DFT results

K₄FeTe₃O₁₂ (space group R3̄m, rhombohedral)
functional: r2SCAN
ρ: 4.86 g/cm^3
E_hull (compound itself excluded from the hull): 50 meV per atom
energy of cohesion: 3.89 eV per atom

MnCrSe₂Br (space group Pnma, orthorhombic)
functional: r2SCAN
ρ: 5.11 g/cm^3
energy of cohesion: 3.49 eV per atom
total DOS at the Fermi energy: 0.242 per eV per atom

Ta₂TeS₄ (space group P3̄m1, trigonal)
functional: r²SCAN+rVV10
ρ: 6.71 g/cm^3
E_hull (compound itself excluded from the hull): 90 meV per atom
energy of cohesion: 5.44 eV per atom
total DOS at the Fermi energy: 0.70 per eV per atom

Ba₂Bi₄O₉ (space group Cm, monoclinic)
functional: r2SCAN
ρ: 7.87 g/cm^3
E_hull (compound itself excluded from the hull): 102 meV per atom
energy of cohesion: 4.22 eV per atom
total DOS at the Fermi energy: 0.12 per eV per atom

Fe₂InCrS₆ (space group P1̄, triclinic)
functional: r2SCAN
ρ: 3.91 g/cm^3
E_hull (compound itself excluded from the hull): 69 meV per atom
energy of cohesion: 3.95 eV per atom

Na₇Li (space group Pm3̄, cubic)
functional: r2SCAN
ρ: 0.97 g/cm^3
E_hull (compound itself excluded from the hull): 35 meV per atom
energy of cohesion: 1.10 eV per atom
total DOS at the Fermi energy: 0.44 per eV per atom

Ba₂BiO₃I (space group R3̄, rhombohedral)
functional: r²SCAN+rVV10
ρ: 4.85 g/cm^3
energy of cohesion: 4.62 eV per atom

HfOs₃ (space group Pm3̄m, cubic)
functional: PBE
ρ: 19.79 g/cm^3
E_hull (compound itself excluded from the hull): 274 meV per atom
energy of cohesion: 7.97 eV per atom
total DOS at the Fermi energy: 1.29 per eV per atom